crystal & space group & functional & result \\
\hline
BaSr2Ca2F10 & I4/mmm, tetragonal & DFT (r2SCAN) & rms displacement along one axis at 0 K (Ba) 0.036 Å; rms displacement along one axis at 0 K (Sr) 0.039 Å; rms displacement along one axis at 0 K (Ca) 0.049 Å; rms displacement along one axis at 0 K (F) 0.064 Å \\
monoclinic GeP & C2/m, monoclinic & r2SCAN+rVV10 and r2SCAN & electron Frohlich coupling 0.085; electron polaron binding 3.2 meV; electron polaron mass 0.41 m_e; hole Frohlich coupling 0.115; hole polaron binding 4.4 meV; hole polaron mass 0.39 m_e \\